[ωB97M-V/C-PCM//B3LYP-D4] the aqueous cleavage of the Si-N bond of Si(NH2)3-NHSi(NH2)3 (a cluster model of silicon nitride) by water (helped by H3PO4), 3 further explicit waters, etchant at 1 mol/L, an alternative to the lowest path found, associative path (remark: this method missed its lab check; ωB97M-V's Si-N barriers are far below those from measured etch rates): Δ‡G at 25 °C (greatest increase from the reactants or any preceding local minimum) = 38.0 kJ/mol
[r2SCAN+rVV10] initially bare InP(110) surface at HF coverage of 8.2 nm⁻², 1.47 nm² surface cell (remark: a rebuilt layer, which a real surface needn't reach): initial-state mean Bader charge of the surface indium atoms that go on to bond 1 added F = 0.93 e, mean net atomic charge (Bader) after modification, surface In with 1 added F neighbors = 1.22 e, initial mean bond distance to back-bonded P neighbours, intact bonds, for surface In that takes up 1 added F = 2.563 Å, mean bond distance from surface In carrying 1 added F to its back-bonded P neighbors, intact bonds, after modification = 2.535 Å